Computed values

Q: What does r2SCAN+rVV10 give for monoclinic Ac2Cs3S6Sc (C2/m)?
A: The Cs 5p orbital occupancy per atom is 5.9, the DOS-weighted average of E − E_VBM over occupied Cs 5p states is -7.76 eV, the Sc 3d orbital occupancy per atom is 1.5, the Ac 6d orbital occupancy per atom is 1.8, the Ac 5f orbital occupancy per atom is 0.5 and the DOS-weighted average of E − E_VBM over occupied Ac 5f states is -2.18 eV.

Task: estimate the DFT-r2SCAN result for NaSr2WO6 (P21/c).
Answer: computed energy gap 0.00 eV

Q: What does DFT-r2SCAN give for monoclinic Co8Fe2Rh (C2/m)?
A: The NN Co–Co separation is 2.46 angstrom, the dNN(Fe–Co) is 2.47 angstrom and the dNN(Co–Rh) is 2.54 angstrom.

Task: estimate the DFT-r2SCAN result for Na4Ti5O12 (P-3).
Answer: E_above_hull 0.0 meV/atom, cohesive energy 5.93 eV/atom and density 3.73 g/cm³

Task: estimate the DFT-r2SCAN result for rhombohedral Ba3NbO8Sr3 (R-3m).
Answer: average volume per atom 19.1 Å^3/atom

Task: estimate the DFT-r2SCAN result for tetragonal ErGe2Mn2 (I4/mmm).
Answer: Ge 4p orbital occupancy per atom 3.3 and band center ε_4p − EF of occupied Ge states -3.47 eV

Task: estimate the DFT-r2SCAN result for tetragonal CoNi3 (I4/mmm).
Answer: net spin moment 0.99 Bohr magnetons per atom
In experiments on Co0.25Ni0.75 (alloy, fcc, Fm-3m), the saturation moment per atom is 0.876 μB (298 K).

Task: estimate the DFT-r2SCAN result for monoclinic P2Se3SnY6 (C2/m).
Answer: absorption cross section per unit volume of a small sphere in water from 400 to 700 nm 15 μm²/μm³ and absorption cross section per unit volume of a small sphere in water from 700 to 1350 nm 14 μm²/μm³